Calculated properties

Formula  Space group  Functional  Result
La-Zr-Pd compound LaZrPd₆  P4/mmm  r2SCAN  energy of formation -0.83 eV per atom
Tc(SeO₃)₂  P2₁/c  r2SCAN  electron density of states mass 12 m_e; effective density of conduction states at 300 K 1.1e+21 per cm³; distance to the next conduction band of its spin 0.00 eV; hole mass 3.4 m_e; hole density of states mass 3.3 m_e; effective density of valence states at 300 K 1.5e+20 per cm³
MgPtSe₂ (magnesium platinum selenide)  Immm  r²SCAN+rVV10  bulk modulus 36 GPa
RhCuZn4  Cmcm  r2SCAN  theoretical band gap 0.00 eV
Cs₂SeI₄  I4/mmm  r²SCAN+rVV10  hole mass (in the ab plane) 4.8 m_e
LaCoAl₄Si₂ (lanthanum cobalt aluminum silicide)  P4/mmm  r2SCAN  permittivity at 633 nm (ε1) 4.5; permittivity at 633 nm (ε2) 26
CsNpCuPo3  Cmcm  r²SCAN+rVV10  field gradient Vzz (Cs) 3.56 ×10²¹ V/m²; field gradient's asymmetry (Cs) 0.60; quadrupole coupling size (Cs) 0.295 MHz; highest NQR line (Cs) 0.061 MHz; field gradient Vzz (Cu) 0.52 ×10²¹ V/m²; field gradient's asymmetry (Cu) 0.18
NiP₄O₁₂  C2/c  r²SCAN+U  elastic constant (C46) -3.9 GPa
Cs₂TlAlF₆ (cesium thallium aluminum fluoride)  Fm3̄m  r²SCAN+SOC  r2SCAN gap with the coupling 5.36 eV
YRh₃As₂ (yttrium rhodium arsenide)  C2/m  r2SCAN  plasma frequency 2.21 eV; rms Fermi velocity 3.39 ×10⁵ m/s; resistivity times mean free path 37.1 ×10⁻¹⁶ Ω m²; lowest plasma frequency 1.13 eV; highest plasma frequency 2.69 eV; resistivity times mean free path along best axis 27.7 ×10⁻¹⁶ Ω m²
Ca-Zn-In compound Ca₅ZnIn₄  P4/mmm  r2SCAN  mean Bader charge (Ca) 1.30 e; mean Bader charge (Zn) -1.30 e; mean Bader charge (In) -1.31 e
Pt-Cu-Ga compound Pt₂CuGa  P4/mmm  r2SCAN  nearest neighbours (Pt–Cu) 2.66 Å; nearest neighbours (Pt–Ga) 2.66 Å
Y-Nb-Fe compound Y₃NbFe₈  R3m  r2SCAN  shear modulus 64.6 GPa; Young's modulus 163 GPa; Poisson ratio 0.26; density 7.03 g/cm³; hydrostatic bulk modulus 113 GPa; universal anisotropy index 0.06
Ba-Mg-Ga compound BaMg₂Ga₂  I4/mmm  r2SCAN  unscreened plasma energy of free electrons 4.67 eV; least unscreened plasma energy over polarisations 4.16 eV; lowest plasmon 10.82 eV; plasmonic quality −ε1/ε2 at 633 nm 0.28; sunlight absorbed by an opaque piece 43 %; daylight through a 10 nm film 29 %
Sc-Ni-Ga compound Sc₃Ni₄Ga₂  C2/m  r2SCAN  absorption of a small sphere in water (400 to 700 nm) 18 μm²/μm³; absorption of a small sphere in water (700 to 1350 nm) 6.5 μm²/μm³
Fe-Ni-Pd compound Fe₃Ni₂Pd  Cmmm  r2SCAN  magnetisation 1.70 T; spin polarisation at Fermi level -51 %